{"compound": "ordered Zr1.5Ti0.5Ga", "space_group": "Cmmm", "method": "r2SCAN", "nearest neighbours (Zr–Ga) [Å]": 2.84, "nearest neighbours (Zr–Ti) [Å]": 2.89}
{"compound": "C7H7N5O3", "space_group": "P-1", "method": "r2SCAN+rVV10", "formation energy [eV per atom]": -0.34}
{"compound": "Lu2FeAl4Ge2", "space_group": "I4/mmm", "method": "r2SCAN", "mean Bader charge (Lu) [e]": 1.52, "mean Bader charge (Fe) [e]": -4.41, "mean Bader charge (Al) [e]": 1.39, "mean Bader charge (Ge) [e]": -2.09}
{"compound": "LaPtAuSn2", "space_group": "P21/m", "method": "r2SCAN", "colour CIELAB (L*)": 76, "colour CIELAB (a*)": -1, "colour CIELAB (b*)": 3, "colour CIELAB (C*)": 3}
{"compound": "olivine-type LiCdPO4", "method": "r2SCAN", "calculated least direct gap [eV]": 4.08}
{"compound": "ZrVFe4", "space_group": "F-43m", "method": "r2SCAN", "nearest neighbours (Fe–Fe) [Å]": 2.44, "nearest neighbours (V–Fe) [Å]": 2.87, "nearest neighbours (Zr–Fe) [Å]": 2.87}
{"compound": "La6SiBi2Te3", "space_group": "C2/m", "method": "r2SCAN+rVV10", "mean Bader charge (La) [e]": 1.55, "mean Bader charge (Si) [e]": -1.98, "mean Bader charge (Bi) [e]": -1.59, "mean Bader charge (Te) [e]": -1.37}
{"compound": "Sc3In2", "space_group": "R-3m", "method": "r2SCAN", "bulk modulus [GPa]": 70}
{"compound": "Mn2NbV3(PO4)6", "space_group": "P1", "method": "r2SCAN+U", "gap slope with pressure [meV/GPa]": -18.4, "calculated gap slope with log volume [eV]": 2.49, "calculated least direct gap slope with log volume [eV]": 2.53, "log moment slope with log volume": 0.10, "hydrostatic bulk modulus [GPa]": 135}
{"compound": "LuFe6Ge6", "space_group": "P6/mmm", "method": "r2SCAN", "interband ε2 (0.5 eV)": 52, "interband ε2 (0.75 eV)": 44, "interband ε2 (1 eV)": 37, "interband ε2 (1.25 eV)": 28, "interband ε2 (1.5 eV)": 27, "interband ε2 (2 eV)": 22}
{"compound": "LiYbW2O8", "space_group": "P2/c", "method": "r2SCAN", "field gradient Vzz (Li) [×10²¹ V/m²]": 0.095, "field gradient's asymmetry (Li)": 0.79, "quadrupole coupling size (Li) [MHz]": 0.092, "highest NQR line (Li) [MHz]": 0.051, "field gradient Vzz (W) [×10²¹ V/m²]": 24.4, "field gradient's asymmetry (W)": 0.89}
{"compound": "Sr2Pt4Zn3Si", "space_group": "P-4m2", "method": "r2SCAN", "states at Fermi level with spin-orbit coupling [per eV per atom]": 0.44}
{"compound": "YScCTe", "space_group": "P63mc", "method": "r2SCAN", "states at the Fermi level per eV per atom of its element (Y 4d)": 0.17, "states at the Fermi level per eV per atom of its element (Sc 3d)": 0.22, "states at the Fermi level per eV per atom of its element (C 2p)": 0.039, "states at the Fermi level per eV per atom of its element (Te 5s)": 0.001, "states at the Fermi level per eV per atom of its element (Te 5p)": 0.12}
{"compound": "Y5Rh4Cu", "space_group": "P4/mmm", "method": "r2SCAN", "states at the Fermi level per eV per atom of its element (Y 4d)": 0.43, "states at the Fermi level per eV per atom of its element (Rh 4d)": 0.36, "states at the Fermi level per eV per atom of its element (Cu 3d)": 0.12}
{"compound": "ZnTaNbO6", "space_group": "P2_12_12", "method": "HSE06", "calculated band gap [eV]": 5.08}
{"compound": "AsTe2", "space_group": "Pnma", "method": "r2SCAN+rVV10", "calculated band gap [eV]": 0.00}